Simulation summary

compound  symmetry  case  functional  mean electron effective mass [m_e]
C7H5As  Pc  -  r²SCAN+D3(BJ)  1.97
C22H14N2  P21/c  under 2 GPa pressure  HSE06+D3  1.23
Zn6Te5S  I222  -  r2SCAN  0.10
Cd2ZnSe2Te  P3m1  -  HSE06  0.11